Simulation summary

| Formula | Space group | Method | Remark | Result | measured |
|---|---|---|---|---|---|
| film of Zn(0001) on MgO(001) | - | r²SCAN+rVV10 | - | interfacial separation 2.83 angstrom | - |
| CoPt(101) on a CaAl4O7(100) substrate | - | r²SCAN+rVV10 with HSE06 band edges | this method failed a lab check: a barrier's change between two metals on one substrate | φBn 2.46 eV; φBp 3.42 eV | - |
| MgCN2(01-12)/Ba4As2O(001) stack | - | r²SCAN+rVV10 | - | interface separation energy 0.684 J m⁻²; shortest distance across the interface 2.74 angstrom; interface dipole potential step ΔV 1.04 eV | - |
| hexagonal C(0001)/RhF3(0001) stack | - | r²SCAN+rVV10 | - | shortest distance across the interface 2.23 angstrom; interface dipole potential step ΔV -3.20 eV | - |
| R-3m Sb2Te3(0001) on I41/amd CaCrO4(100) | - | r²SCAN+rVV10 with HSE06 band edges | - | band offset VBM(film) − VBM(substrate) 3.29 eV; band offset CBM(film) − CBM(substrate) -0.0624 eV | - |
| SrTiO3(100)/Bi2TeO6(010) stack | - | r²SCAN+rVV10 | - | interface separation energy 1.69 J m⁻²; shortest distance across the interface 2.00 angstrom; interface dipole potential step ΔV -0.835 eV | - |
| SiTe2(0001)/CdSnP2(101) stack | - | r²SCAN+rVV10 | - | shortest distance across the interface 2.46 angstrom; interface dipole potential step ΔV 0.338 eV | - |
| TlBr(100)/Si2N2O(110) heterointerface, lattice match 2 | - | r²SCAN+rVV10 with HSE06 band edges | - | band offset VBM(film) − VBM(substrate) 1.57 eV; band offset CBM(film) − CBM(substrate) -3.23 eV | - |
| NaTaxNb1−xO3 (x = 0.5)/KTaxNb1−xO3 (x = 0.5) on a (001) SrTiO3 substrate | - | a dielectric-dependent hybrid+SOC | this method failed a lab check: barrier for electrons | band offset CBM(second layer) − CBM(first layer) -0.455 eV | - |
| GaS/TiNBr bilayer | - | r²SCAN+rVV10 with HSE06 band edges | - | band offset CBM(top layer) − CBM(bottom layer) 1.84 eV | - |
| Mn3Co4Al | I4/mmm | DFT-r2SCAN | - | maximum on-site magnetic moment 3.01 μB; volume magnetization μ0M 1.54 T; spin polarization ratio at the Fermi energy (absolute value) 90 %; energy by which FM order is favored over the best competing order 97 meV per magnetic atom | - |
| ZnSe(110)/Sc4C3(110) heterointerface | - | r²SCAN+rVV10 with HSE06 band edges | - | band offset VBM(film) − VBM(substrate) -1.77 eV; band offset CBM(film) − CBM(substrate) -0.397 eV | - |
| AgCoO2(10-10)/AlAs(110) stack | - | r²SCAN+rVV10 | - | interface separation energy 1.22 J m⁻²; shortest distance across the interface 1.80 angstrom; interface dipole potential step ΔV -0.0794 eV | - |
| BaZnF4(110)/As2Te3(001) stack | - | r²SCAN+rVV10 | - | interface separation energy 0.282 J m⁻²; shortest distance across the interface 3.08 angstrom; interface dipole potential step ΔV 0.470 eV | - |
| KHoS2(10-14)/ZnPtF6(01-12) heterointerface | - | r²SCAN+rVV10 with HSE06 band edges | 4f levels left out | band offset VBM(film) − VBM(substrate) 3.29 eV; band offset CBM(film) − CBM(substrate) 2.20 eV | - |
| RbBr(110)/GaAs(110) stack | - | r²SCAN+rVV10 | - | interface separation energy 0.284 J m⁻²; shortest distance across the interface 2.56 angstrom; interface dipole potential step ΔV -2.14 eV | - |
| CoPt(101) on a KNdTe2(0001) substrate | - | r²SCAN+rVV10 with HSE06 band edges | this method failed a lab check: a barrier's change between two metals on one substrate; 4f levels left out | φBn 1.76 eV; φBp -0.174 eV | - |
| Ag(111) on a GaSb(111)A substrate | - | r²SCAN+rVV10 with HSE06 band edges | this method failed a lab check: a barrier's change between two metals on one substrate | φBn 0.379 eV; φBp 0.236 eV | Ag on GaSb: Schottky barrier for electrons 0.45 eV (300 K, n-type, highest reported value) |
| Al(110)/YTaO4(010) stack, lattice match 2 | - | r²SCAN+rVV10 | this method failed a lab check: work of separation | interface separation energy 0.722 J m⁻² | - |
| Li3N(10-10)/BaMoO4(112) heterointerface | - | r²SCAN+rVV10 with HSE06 band edges | - | band offset VBM(film) − VBM(substrate) 4.27 eV; band offset CBM(film) − CBM(substrate) 0.751 eV | - |
| Pt3Ge2(100) on a MgGeN2(100) substrate | - | r²SCAN+rVV10 with HSE06 band edges | this method failed a lab check: a barrier's change between two metals on one substrate | φBn 2.27 eV; φBp 1.90 eV | - |
| Mo(110) on an Ag2BaSnSe4(100) substrate | - | r²SCAN+rVV10 with HSE06 band edges | this method failed a lab check: a barrier's change between two metals on one substrate | φBn 0.977 eV; φBp -0.105 eV | - |
| Fm-3m Ag(100) on P63mc CdSe(10-10), fit 4 | - | r²SCAN+rVV10 | - | shortest distance across the interface 2.61 angstrom; interface dipole potential step ΔV -0.568 eV | - |
| Nb2AlC(0001) on a MgO(100) substrate | - | r²SCAN+rVV10 with HSE06 band edges | this method failed a lab check: a barrier's change between two metals on one substrate | φBn 2.68 eV; φBp 4.01 eV | - |